DFT results

Formula	System	Theory	Polar ejection angle θ of SiN at the moment of escape [degrees]	Lateral kinetic energy of SiN as it clears the surface [eV]	Rotation-vibration kinetic energy of the SiN fragment as it breaks free of the surface [eV]	E_kin of the slab at the instant the ejected SiN clears the surface [eV]	Maximum atomic displacement in the slab as the SiN clears the surface [Å]
rearranged form of bare β-Si3N4(0001)	recoil ejection of Si from the surface, kick 50° from the outward normal at a random open azimuth to the Si atom, which has 3 Si-N bonds to the surface and lies 0.66 Å below the highest atom, 1.50 nm² cell at 0 K, one trajectory after a recoil of 22.33 eV	r²SCAN molecular dynamics	60	2.35	0.61	3.49	0.94